DFT results

- AgBiF$_{2}$O (space group Cmcm, orthorhombic): r²SCAN B/G 2.69, longitudinal wave speed c$_{L}$ 3.79 km s⁻¹, v$_{t}$ 1.89 km s⁻¹, Debye-averaged speed of sound 2.12 km s⁻¹, Debye temperature T$_{D}$ 253 K, minimum lattice thermal conductivity 0.68 W m⁻¹ K⁻¹